Calculated properties

Calculations on trigonal Cd4Hg2Se3Te3 (P3m1) (fixed Hg2Zn4Se3Te3 cell) with RPBE+D4+SOC yield a calculated electronic band gap of 0.00 eV.